crystal; space group; functional; result
Ti3Pd4; I4/mmm, tetragonal; DFT-r2SCAN; density ρ 8.70 g/cm³
Cs2ZnGeTe4; I-42m, tetragonal; r2SCAN+rVV10; "hole effective mass in the ab plane 0.77 m_e; hole mass parallel to the c-axis 0.84 m_e"